Simulation summary

Within r2SCAN+D3(BJ), romarchite (tin monoxide) (+1.2% axial strain in the [110] direction) is found to have a strain energy per atom of 1.423 meV per atom and a σ (uniaxial, tension positive) of 2.221 GPa.

tetragonal Ba4Zr3Te10 (space group I4/mmm) was studied in DFT (PBEsol), where its calculated band gap E_g equals 0.00 eV.